First-principles data

With r²SCAN, we obtain for an O atom (bonded to 2 In, 1 Ga and 1 Zn; 3.42 Å from the defect) at interstitial H (charge +1; as a hydroxyl; nearest metals Ga at 2.3 Å, In at 2.6 Å, Ga at 2.6 Å, Zn at 2.7 Å and Ga at 2.9 Å) in amorphous InGaZnO4 (remark: such values missed their lab check; a learned potential made the glass) a ¹⁷O C_Q of 2.04 MHz and a η (EFG) of 0.83.